With transition-state theory on r²SCAN+rVV10, we obtain for the reaction Si-H + H2 → Si-H + H2 of one molecule with one Si-H bond in hydrogenated amorphous silicon, with 10% H (modelled as H12Si108) (at one 1.5 Å bond picked for a low product, with the attacked Si bonded to 1 H and 3 Si, and the leaving H to 1 Si) (remark: not checked against measurements; a learned potential made the glass; other bonds change too; no tunnelling or back reaction) a log10(A/s⁻¹) at 25 °C (ZPE term included in A) of 10.9, a log10 rate coefficient (s⁻¹, molecule already at the bond, 400 °C) of -9.0, a log10(A/s⁻¹) at 400 °C (ZPE term included in A) of 10.2, a log10 rate coefficient (s⁻¹, molecule already at the bond, 900 °C) of -1.1 and a log10(A/s⁻¹) at 900 °C (ZPE term included in A) of 9.9.